Calculated properties

bare Ru(0001) versus amorphous TiO2 with 4.1 OH per nm², initial uptake of tris(acetylacetonato)ruthenium with no inhibitor, precursor at 10 Pa | transition-state theory on r2SCAN+rVV10 (no better than guessing on published processes) (remark: this method missed its lab check on sticking probabilities; first steps on ideal surfaces, not a film's selectivity; one patch of a glass that a learned potential made; this approach missed its lab check on selectivity; uptake on Ru(0001) may be too high; uptake on TiO2 may be too high) | log10 of the Ru(0001)/TiO$_{2}$ uptake rate ratio at 250 °C 5.8 | log10 of the Ru(0001)/TiO$_{2}$ uptake rate ratio at 350 °C 6.1